{"formula": "Ca2YAu2AgIn3", "sg": "Cm", "case": "Cd substituting for Ca, 1 in 6", "xc": "DFT-PBEsol", "substitution energy E_sub [eV]": 1.45}
{"formula": "cubic V3Si", "case": "Mo(Si), substituted fraction x = 1/8", "xc": "rev-vdW-DF2", "remark": "doubtful: it includes the strain energy of another functional's geometry", "substitution energy E_sub [eV]": 1.50}
{"formula": "Hf5Te4", "sg": "I4/m, no. 87", "case": "Ba(Hf) (12-fold site), substituted fraction x = 1/15", "xc": "hybrid DFT (HSE06)", "substitution energy E_sub [eV]": 3.27}
{"formula": "A15 IrNb3", "case": "Hf(Ir), substituted fraction x = 1/8", "xc": "DFT-PBEsol", "remark": "doubtful", "substitution energy E_sub [eV]": 2.19}